Computed values

DD-RSH-CAM predicts that Zr on Si's site in Si2CN4 in Aea2 (remark: this charge state isn't settled) has a closest zirconium–nitrogen distance, charge state +1 of 1.98 Å, a Δr(Zr) from the lattice site, q = +1 of 0.23 Å, a closest zirconium–nitrogen distance, charge state 0 of 2.01 Å, a Δr(Zr) from the lattice site, q = 0 of 0.27 Å, a closest zirconium–nitrogen distance, charge state -1 of 2.09 Å and a Δr(Zr) from the lattice site, q = -1 of 0.45 Å.